Simulation summary

1. BaSbAs (space group P21/m), La substituting for Ba, 1 in 8: SG4 (remark: doubtful: it includes the strain energy of another functional's geometry) energy of substitution -0.56 eV